At the PBEsol on HSE06 geometries level, B on Ga's site next to P on N's site in wurtzite GaN (P63mc) (charge +1, spin 1/2, about Cs symmetry, nucleus: N with 1 B at 1.57 Å and 3 Ga at 2.02 to 2.05 Å, 2.83 Å from the atom with the most spin, mean of 2 alike) (remark: this charge is never the stable one) shows an isotropic ¹⁴N hyperfine coupling a of 7.20 MHz, an axial ¹⁴N hyperfine coupling b (A∥ = a + 2b) of 3.99 MHz, a quadrupole coupling eQVzz/h of ¹⁴N of -0.77 MHz and a net spin on the atom (in its Voronoi cell) of 0.078 electrons.
According to r2SCAN on HSE06 geometries, the O-F pair (O$_{N}$–F$_{O}$) in sinoite (Si$_2$N$_2$O) (charge +1, spin 1/2, about C1 symmetry, nucleus: N with 3 Si at 1.70 to 1.74 Å, 3.16 Å from the atom with the most spin) (remark: this charge is never the stable one; in a test radical the isotropic part was over 25% off the all-electron value) has an isotropic ¹⁴N hyperfine coupling a of 2.36 MHz and an axial ¹⁴N hyperfine coupling b (A∥ = a + 2b) of 0.48 MHz.
At the DFT-HSE06 level, Na replacing Al (Na$_{Al}$) in 2H-AlN (charge -1, spin 1/2, about Cs symmetry, nucleus: N with 4 Al at 1.88 to 1.90 Å, 2.83 Å from the atom with the most spin, mean of 2 alike) shows an isotropic ¹⁴N hyperfine coupling a of 3.62 MHz, an axial ¹⁴N hyperfine coupling b (A∥ = a + 2b) of 2.71 MHz, a quadrupole coupling eQVzz/h of ¹⁴N of -0.07 MHz, a net spin on the atom (in its Voronoi cell) of 0.046 electrons, a net s spin on the atom (in its PAW sphere) of 0.002 electrons and a net p spin on the atom (in its PAW sphere) of 0.035 electrons.
According to r2SCAN on HSE06 geometries, the H-C pair (H$_{i}$–C$_{B}$) in zincblende BN (charge -1, spin 1/2, about Cs symmetry, nucleus: N with 1 C at 1.44 Å and 3 B at 1.53 to 1.61 Å, 1.44 Å from the atom with the most spin, mean of 2 alike) (remark: this charge is never the stable one; in a test radical the isotropic part was over 25% off the all-electron value) has an isotropic ¹⁴N hyperfine coupling a of 10.4 MHz and an axial ¹⁴N hyperfine coupling b (A∥ = a + 2b) of 1.81 MHz.
According to DD-PBE0 on HSE06 geometries, Bi replacing Si (Bi$_{Si}$) in beta-Si$_3$N$_4$ (charge -2, spin 1/2, about Cs symmetry, nucleus: N with 3 Si at 1.74 to 1.75 Å, 3.3 Å from the atom with the most spin, mean of 2 alike) has an isotropic ¹⁴N hyperfine coupling a of 4.06 MHz, an axial ¹⁴N hyperfine coupling b (A∥ = a + 2b) of 0.72 MHz, a quadrupole coupling eQVzz/h of ¹⁴N of -2.40 MHz and a net spin on the atom (in its Voronoi cell) of 0.025 electrons.